Simulation summary

| compound | theory | remark | result |
|---|---|---|---|
| gas-phase reaction PdCp(allyl) + H2 → PdCpH + propene | transition-state theory on CCSD(T)//PBE0-D3(BJ) | not checked against measurements; the saddle lies below the separated products; oxidative addition wasn't searched | lg(k′/s⁻¹) at 200 °C and 100 Pa coreactant partial pressure, pseudo-first-order -10.3; lg(k′/s⁻¹) at 300 °C and 100 Pa coreactant partial pressure, pseudo-first-order -7.8; lg(k′/s⁻¹) at 400 °C and 100 Pa coreactant partial pressure, pseudo-first-order -5.9 |
| gas-phase reaction Zr(OiPr)4 + H2S → Zr(OiPr)3(SH) + iPrOH | transition-state theory on ωB97M(2)//PBE0-D3(BJ) | not checked against measurements; the saddle lies below the separated products; the barrier from the reactants' complex may be much higher | lg(k′/s⁻¹) at 200 °C and 100 Pa coreactant partial pressure, pseudo-first-order -0.7; lg(k′/s⁻¹) at 300 °C and 100 Pa coreactant partial pressure, pseudo-first-order -0.4; lg(k′/s⁻¹) at 400 °C and 100 Pa coreactant partial pressure, pseudo-first-order -0.2 |
| gas-phase reaction Al(NMe2)3 + H2S → Al(NMe2)2(SH) + HNMe2 | transition-state theory on r2SCAN-D4//PBE0-D3(BJ) | not checked against measurements; the reactants first form a complex; the barrier from the reactants' complex may be much higher | lg(k′/s⁻¹) at 200 °C and 100 Pa coreactant partial pressure, pseudo-first-order 5.2; lg(k′/s⁻¹) at 300 °C and 100 Pa coreactant partial pressure, pseudo-first-order 4.7; lg(k′/s⁻¹) at 400 °C and 100 Pa coreactant partial pressure, pseudo-first-order 4.4 |
| gas-phase reaction Ge(OiPr)4 + NH3 → Ge(NH2)(OiPr)3 + iPrOH | transition-state theory on ωB97M-V//PBE0-D3(BJ) | not checked against measurements; the barrier from the reactants' complex may be much higher | lg(k′/s⁻¹) at 200 °C and 100 Pa coreactant partial pressure, pseudo-first-order -6.8; lg(k′/s⁻¹) at 300 °C and 100 Pa coreactant partial pressure, pseudo-first-order -5.2; lg(k′/s⁻¹) at 400 °C and 100 Pa coreactant partial pressure, pseudo-first-order -4.2 |
| gas-phase reaction PdCp(allyl) + H2O → Pd(allyl)(OH) + CpH | transition-state theory on r2SCAN-D4//PBE0-D3(BJ) | not checked against measurements; the saddle lies below the separated products; the barrier from the reactants' complex may be much higher | lg(k′/s⁻¹) at 200 °C and 100 Pa coreactant partial pressure, pseudo-first-order -5.0; lg(k′/s⁻¹) at 300 °C and 100 Pa coreactant partial pressure, pseudo-first-order -2.7; lg(k′/s⁻¹) at 400 °C and 100 Pa coreactant partial pressure, pseudo-first-order -1.4 |
| gas-phase reaction RuF6 + NH3 → RuF5(NH2) + HF | transition-state theory on r2SCAN-D4//PBE0-D3(BJ) | not checked against measurements; the functionals disagree widely; the reactants first form a complex; the barrier from the reactants' complex may be much higher | lg(k′/s⁻¹) at 200 °C and 100 Pa coreactant partial pressure, pseudo-first-order 1.1; lg(k′/s⁻¹) at 300 °C and 100 Pa coreactant partial pressure, pseudo-first-order 1.6; lg(k′/s⁻¹) at 400 °C and 100 Pa coreactant partial pressure, pseudo-first-order 2.0 |
| gas-phase reaction SiMe3(NHSiMe3) + H2O → SiMe2(NHSiMe3)(OH) + CH4 | transition-state theory on CCSD(T)//PBE0-D3(BJ) | not checked against measurements; the barrier from the reactants' complex may be much higher | lg(k′/s⁻¹) at 200 °C and 100 Pa coreactant partial pressure, pseudo-first-order -19.5; lg(k′/s⁻¹) at 300 °C and 100 Pa coreactant partial pressure, pseudo-first-order -15.8; lg(k′/s⁻¹) at 400 °C and 100 Pa coreactant partial pressure, pseudo-first-order -13.2 |
| the gas-phase reaction SiMe3(NEt2) + NH3 → SiMe3(NH2) + HNEt2 | transition-state theory on CCSD(T)//PBE0-D3(BJ) | not checked against measurements; the barrier from the reactants' complex may be much higher | lg(k′/s⁻¹) at 200 °C and 100 Pa coreactant partial pressure, pseudo-first-order -14.2; lg(k′/s⁻¹) at 300 °C and 100 Pa coreactant partial pressure, pseudo-first-order -11.4; lg(k′/s⁻¹) at 400 °C and 100 Pa coreactant partial pressure, pseudo-first-order -9.4 |
| gas-phase reaction MgMe2 + H2O → MgMe(OH) + CH4 | transition-state theory on PBE0-D3(BJ) | not checked against measurements; the reactants first form a complex; the barrier from the reactants' complex may be much higher | lg(k′/s⁻¹) at 400 °C and 100 Pa coreactant partial pressure, pseudo-first-order 6.8 |
| gas-phase reaction Hf(OMe)4 + HF → HfF(OMe)3 + MeOH | transition-state theory on ωB97M(2)//PBE0-D3(BJ) | not checked against measurements; the reactants first form a complex; the barrier from the reactants' complex may be much higher | lg(k′/s⁻¹) at 300 °C and 100 Pa coreactant partial pressure, pseudo-first-order 6.8; lg(k′/s⁻¹) at 400 °C and 100 Pa coreactant partial pressure, pseudo-first-order 6.3 |
| the gas-phase reaction VCp2 + HF → VCpF + CpH | transition-state theory on CCSD(T)//PBE0-D3(BJ) | not checked against measurements; the saddle lies below the separated products; the barrier from the reactants' complex may be much higher | lg(k′/s⁻¹) at 200 °C and 100 Pa coreactant partial pressure, pseudo-first-order -4.6; lg(k′/s⁻¹) at 300 °C and 100 Pa coreactant partial pressure, pseudo-first-order -3.0; lg(k′/s⁻¹) at 400 °C and 100 Pa coreactant partial pressure, pseudo-first-order -1.9 |
| the gas-phase reaction MgEt2 + NH3 → MgEt(NH2) + C2H6 | transition-state theory on r2SCAN-D4//PBE0-D3(BJ) | not checked against measurements; the barrier from the reactants' complex may be much higher | lg(k′/s⁻¹) at 200 °C and 100 Pa coreactant partial pressure, pseudo-first-order 4.1; lg(k′/s⁻¹) at 300 °C and 100 Pa coreactant partial pressure, pseudo-first-order 3.9; lg(k′/s⁻¹) at 400 °C and 100 Pa coreactant partial pressure, pseudo-first-order 3.7 |
| gas-phase reaction AlMe3 + HF → AlMe2F + CH4 | transition-state theory on r2SCAN-D4//PBE0-D3(BJ) | not checked against measurements; the reactants first form a complex; the barrier from the reactants' complex may be much higher | lg(k′/s⁻¹) at 300 °C and 100 Pa coreactant partial pressure, pseudo-first-order 6.5; lg(k′/s⁻¹) at 400 °C and 100 Pa coreactant partial pressure, pseudo-first-order 6.0 |
| gas-phase reaction HfCl4 + H2O → HfCl3(OH) + HCl | transition-state theory on r2SCAN-D4//PBE0-D3(BJ) | not checked against measurements; the saddle lies below the separated products; the barrier from the reactants' complex may be much higher | lg(k′/s⁻¹) at 200 °C and 100 Pa coreactant partial pressure, pseudo-first-order 2.5; lg(k′/s⁻¹) at 300 °C and 100 Pa coreactant partial pressure, pseudo-first-order 2.7; lg(k′/s⁻¹) at 400 °C and 100 Pa coreactant partial pressure, pseudo-first-order 2.8 |
| gas-phase reaction SiMeCl3 + H2O → SiCl3(OH) + CH4 | transition-state theory on PBE0-D3(BJ) | not checked against measurements; the barrier from the reactants' complex may be much higher | lg(k′/s⁻¹) at 200 °C and 100 Pa coreactant partial pressure, pseudo-first-order -17.3; lg(k′/s⁻¹) at 300 °C and 100 Pa coreactant partial pressure, pseudo-first-order -13.9; lg(k′/s⁻¹) at 400 °C and 100 Pa coreactant partial pressure, pseudo-first-order -11.4 |
| gas-phase reaction TeMe2 + H2O → TeMe(OH) + CH4 | transition-state theory on ωB97M-V//PBE0-D3(BJ) | not checked against measurements; the barrier from the reactants' complex may be much higher | lg(k′/s⁻¹) at 200 °C and 100 Pa coreactant partial pressure, pseudo-first-order -25.6; lg(k′/s⁻¹) at 300 °C and 100 Pa coreactant partial pressure, pseudo-first-order -20.6; lg(k′/s⁻¹) at 400 °C and 100 Pa coreactant partial pressure, pseudo-first-order -17.1 |